{"compound": "rhombohedral Ge2AlTaO6", "space_group": "R3, no. 146", "system": "sheet, 1-layer", "method": "rev-vdW-DF2", "cleavage energy [J/m2]": 0.19}
{"compound": "rhombohedral Tl2ZrBr6", "space_group": "R-3, no. 148", "system": "sheet, thickness of 2 layers", "method": "r2SCAN+rVV10", "cleavage energy [J/m2]": 0.27}
{"compound": "trigonal SbSeCl", "space_group": "P3m1, no. 156", "system": "sheet, 1-layer", "method": "PET-MAD-S 1.6+D3(BJ) (machine-learned potential)", "cleavage energy [J/m2]": 0.29}
{"compound": "monoclinic Hf2ZrSnS8", "space_group": "C2/m, no. 12", "system": "sheet, thickness of 3 layers", "method": "r2SCAN+D3(BJ)", "cleavage energy [J/m2]": 0.34}
{"compound": "Sb2STe2", "space_group": "Pm", "system": "sheet, 1 layer", "method": "r2SCAN+D3(BJ)", "cleavage energy [J/m2]": 0.31}
{"compound": "triclinic Te2As2S", "space_group": "P-1, no. 2", "system": "sheet, 1-layer", "method": "r2SCAN+D3(BJ)-ATM", "cleavage energy [J/m2]": 0.27}
{"compound": "monoclinic TaSnS4", "space_group": "C2/m, no. 12", "system": "sheet, 1-layer", "method": "rVV10", "cleavage energy [J/m2]": 0.39}
{"compound": "monoclinic CaSn2Br6", "space_group": "C2/m, no. 12", "system": "sheet, 1-layer", "method": "rVV10", "cleavage energy [J/m2]": 0.23}
{"compound": "monoclinic InSb3STe5", "space_group": "Cm, no. 8", "system": "sheet, 1-layer", "method": "PET-OMAD-S+D3(BJ) (machine-learned potential)", "cleavage energy [J/m2]": 0.74}
{"compound": "triclinic KC2N5H4O6", "space_group": "P1, no. 1", "system": "sheet, thickness of 2 layers", "method": "r2SCAN+rVV10", "cleavage energy [J/m2]": 0.60}
{"compound": "SrMgBiI", "space_group": "R-3m", "system": "sheet, 1 layer", "method": "SevenNet-0+D3(BJ) (machine-learned potential)", "cleavage energy [J/m2]": 0.18}
{"compound": "Ti2CF2", "space_group": "P-3m1", "system": "sheet, 3 layers", "method": "rVV10", "cleavage energy [J/m2]": 0.45}